Calculated properties

formula	case	method	remark	result
layered hexagonal (held flat) AlN with Zn on 8.33% of the cation sites and Si on 8.33% of the cation sites	clamped to the wurtzite phase's (0001) plane at 0% biaxial strain, one quasi-random Al40Zn4Si4N48 cell	DFT (r2SCAN)	not checked against measurements	energy relative to the wurtzite film 460.1 meV per formula unit
amorphous In-Ga-Zn oxide (In:Ga:Zn = 2:1:2)	O atom (bonded to 2 Ga and 1 Zn at 1.88 to 1.99 Å), defect-free, quenched sample 1	DFT (r2SCAN)	such values missed their lab check; a learned potential made the glass	quadrupole coupling C_Q of ¹⁷O 4.53 MHz; field-gradient asymmetry η 0.19
Si(100)-(2×1):H with one H on each dimer atom	etch step (*Si)2(*SiH)SiH + MeOH(g) → (*Si)2(*SiH)Si(OCH3) + H2(g) (MeOH replacing H), 1.18 nm² supercell	rev-vdW-DF2//r2SCAN+rVV10	r2SCAN+rVV10 missed its lab check on barriers	activation barrier (from the adsorbed state) 1.39 eV; transition-state energy (relative to the separated reactants) 1.13 eV; reverse barrier (from the adsorbed products) 1.94 eV; overall barrier (largest rise from any state to a later one, desorption included) 1.39 eV
CH3C(C)CH3 adsorbed on Al-terminated γ-TiAl(110)	-	r2SCAN+rVV10//rev-vdW-DF2	the same calculation in rev-vdW-DF2 missed its lab check; the slab's lower magnetic state isn't used	formation energy (against CH4(g) and H2(g)) 3.55 eV
wurtzite-structure GaN containing 8.33 at.% calcium and 8.33 at.% germanium relative to total cations	fully relaxed, single Ga40Ca4Ge4N48 SQS	hybrid DFT (HSE06)	this method missed its lab check	calculated band gap (counting any defect levels) 2.67 eV
conversion of MoH2* and H* into MoH* and H2* over the silicon-terminated (10-11) facet of hexagonal MoSi2	-	harmonic transition-state theory on rev-vdW-DF2	this method missed its lab check on barriers; the surface itself rearranges; an adsorbed atom has sunk below the surface; the saddle is only one stage's, and another may be higher; DFT didn't follow the whole path	log10 of the forward rate constant in s⁻¹ (200 °C, per site at unit coverages) 5.3; log10 of the forward rate constant in s⁻¹ (300 °C, per site at unit coverages) 6.8; log10 of the forward rate constant in s⁻¹ (400 °C, per site at unit coverages) 7.8
imidazole adsorbed on amorphous Si2N2O with 1.7 NH2, 3.4 OH and 3.4 NH per nm²	molecular adsorbate, areal density 0.85 nm⁻²	r2SCAN+rVV10	one small patch, and a learned potential made the glass; the surface is metastable, as it has a lower form	deformation energy of the surface 0.37 eV; deformation energy of the adsorbate 0.02 eV; interaction energy of the deformed adsorbate and surface -1.25 eV; nonlocal dispersion term of the adsorption energy -0.27 eV
Pd/Pd(1 ML)/Mo(110) with the overlayer pseudomorphic, single adatom	-	transition-state theory on RPBE with r2SCAN+rVV10's prefactor	not checked against measurements; the added element's arrangement is assumed	rate per path of hopping in the easiest direction (25 °C) 6.6e+07 s⁻¹; rate per path of hopping in the easiest direction (100 °C) 5.2e+08 s⁻¹; rate per path of hopping in the easiest direction (250 °C) 5.5e+09 s⁻¹; rate per path of hopping in the easiest direction (400 °C) 2e+10 s⁻¹
a-SiO2 with an OH site density of 4.1 sites/nm²	(1,3-cyclohexadiene)(p-cymene)ruthenium adsorbed on a full inhibitor layer of (dimethylamino)trimethylsilane (bound by SiMe3(NMe2) + H* → SiC3H9* + C2H7N; 2.8 per nm²), 1.45 nm² supercell, gas pressure 10 Pa	transition-state theory on rev-vdW-DF2//r2SCAN+rVV10	not checked against measurements; one patch of a glass that a learned potential made; the slab has a lower form; with estimated vibrations	log10 of the equilibrium fractional coverage by the intact molecule, ignoring reactions (250 °C) -10.3
a-InGaZnO4 (cooling rate 3 K/ps)	Ga atom (bonded to 4 O; 2.73 Å from the defect) at interstitial H (charge +1; as a hydroxyl; nearest metals In at 2.5 Å, In at 2.7 Å, In at 2.7 Å, Zn at 2.7 Å and Ga at 2.7 Å)	HSE06 on r2SCAN geometries	such values missed their lab check; a learned potential made the glass	quadrupole coupling C_Q of ⁷¹Ga 14.2 MHz
bare Ru(0001)	Ru atom (bonded to 7 C, and to 2 Ru of the surface) of intact adsorbed tricarbonyl(1,3-cyclohexadiene)ruthenium, coverage 0.99 per nm²	r2SCAN ΔSCF on r2SCAN+rVV10 geometries	its lab check passed, but had no case like this; at best metastable, as a reacted form is lower; less sure for a transition metal in a compound	core-level Ru 3d5/2 binding energy (from the Fermi level, calibrated to one measured line) 280.60 eV; core-level Ru 3d5/2 binding-energy shift (relative to the substrate's own line) 0.61 eV; initial-state part of the Ru 3d5/2 shift (relative to the substrate's own line) 0.09 eV; final-state (screening) part of the Ru 3d5/2 shift (relative to the substrate's own line) 0.52 eV
a-Ta2O5 with an OH site density of 4.7 sites/nm²	tricarbonyl(trimethylenemethane)ruthenium adsorbed on a full inhibitor layer of acetic acid (bound by AcOH + OH* → C2H3O2* + H2O; 3.9 per nm²), surface cell area 1.27 nm²	optB88-vdW//r2SCAN+rVV10	not checked against measurements; one patch of a glass that a learned potential made; the slab has a lower form	molecular adsorption energy (negative if bound) -1.02 eV